First-principles data

formula  case  theory  remark  stable charge across the gap of ZnO [e]
O monovacancy near the interface of ZnO(112̄0) capped with amorphous Al₂O₃  interface 2, depth 4.2 Å into a-Al₂O₃, 3 aluminum neighbors  HISS  one site in one model; shallow levels aren't counted; a lower structure may be missing  2